Computed values

| Compound | Space group | Case | Method | Result |
|---|---|---|---|---|
| SnSi₄O₉ | C2 | - | DFT-PBEsol | static dielectric constant 15.3 |
| tantalum phosphide | I4₁md | under biaxial strain of -0.8% in the (001) plane | DFT-r2SCAN | E_strain 2.510 meV per atom; mean in-plane stress (negative in compression) -3.200 GPa |